formula & case & functional & remark & copper 2p3/2 electron binding energy below the Fermi level after calibration against a single experimental peak [eV] & E$_B$(Cu 2p3/2) − E$_B$(substrate Cu 2p3/2) [eV] & Cu 2p3/2 core-level shift excluding final-state screening, relative to the same line of the substrate [eV] & final-state contribution to the Cu 2p3/2 core-level shift relative to the substrate peak [eV] \\
\hline
pristine Cu(111) & surface Cu atom (bonded to 9 Cu, and to N of the adsorbate; 0.1 Å above the adsorbate-free surface's top heavy atom) beside intact adsorbed 1,2,4-triazole, adsorption density 1.14 nm⁻² & r2SCAN ΔSCF on r2SCAN+rVV10 geometries & its lab check passed, but had no case like this & 932.59 & -0.21 & -0.08 & -0.13 \\